DFT results

Within HSE06 (relaxed in HSE06), H interstitial in amorphous In₂O₃ (180-atom sample no. 4, Fermi level at the conduction band minimum, against ½H2) (remark: a learned potential made the glass; not checked against measurements; includes a lasting rearrangement of the glass) is found to have a lowest formation energy over all sites for a hydroxyl next to two trapped electrons at charge -1 of -0.04 eV. the (10-10)-plane 180° domain wall of wz-Al₀.₅₀₀Mg₀.₂₅₀Ti₀.₂₅₀N (the zigzag inversion boundary IDB*, one random arrangement of 216 sites) was studied in r²SCAN+rVV10 (remark: not checked against measurements), where its DW energy equals 170 mJ/m² and its mean Eb for domain wall motion by one step, wall kept flat equals 279 mJ/m². The reaction FC6H4NH2 → C6H5FN* + H* (by N-H scission, opening one of the surface's Si-O bonds) on amorphous SiO₂ with 4.1 OH/nm² (1.45 nm² cell, gas at 10 Pa) was studied in transition-state theory on r²SCAN+rVV10 (remark: this method missed its lab check on sticking probabilities; one patch of a glass that a learned potential made; the product can fall back, so it assumes a further step that takes 1 s; the slab has a lower form; with estimated vibrations), where its lg(r_net / s⁻¹) per site, competing pathways excluded, T = 150 °C equals -10.2, its lg(r_net / s⁻¹) per site, competing pathways excluded, T = 250 °C equals -10.0, its lg(r_net / s⁻¹) per site, competing pathways excluded, T = 350 °C equals -10.7 and its lg(r_net / s⁻¹) per site, competing pathways excluded, T = 450 °C equals -11.3. Within B3LYP-D4/C-PCM, the third intermediate in the aqueous cleavage of the In-P bond of In(OH)2(H2O)-PH2 (a cluster model of InP) by acetic acid (3 further explicit waters, etchant at 1 mol/L, a path on which the metal first binds the new group; at this point: with the bond whole and a new group other than water on the metal) is found to have a d(In–P) for the bond to the leaving group of 2.732 Å.